According to DFT-r2SCAN, O diffusion along the coincidence interface of Cu(111) with Si-terminated 3C-SiC(111) (matched at 13:9 surface cells, rotated by 13.9°, SiC strained by -1.4% and -1.4%) (remark: this method missed its lab check; an idealized interface) has a ΔE_seg (reference: most stable solute site in bulk Cu, negative = segregation favored) of -2.67 eV.
According to DFT-PBEsol, Cl diffusion along the Σ11 symmetric tilt grain boundary of fcc Cu with boundary plane (332) and tilt axis [1-10] (remark: the same calculation in r2SCAN missed its lab check) has a ΔE_seg (reference: most stable solute site in bulk Cu, negative = segregation favored) of -0.84 eV.